Calculated properties

* CdZnIn4O8 (F-43m): RPBE (remark: doubtful) directionally averaged hole effective mass (harmonic mean) 3.594 m0
* rhombohedral Ga3AlSb4 (R3m): DFT (LDA) (remark: doubtful: the gap is so narrow that the bands may be inverted) directionally averaged hole effective mass (harmonic mean) 0.047 m0
* orthorhombic Au4Ga4Se6TeS (Amm2): DFT-PBEsol directionally averaged hole effective mass (harmonic mean) 0.640 m0
* monoclinic In4GaYN6 (Cm): DFT-PBEsol (remark: doubtful) directionally averaged hole effective mass (harmonic mean) 1.825 m0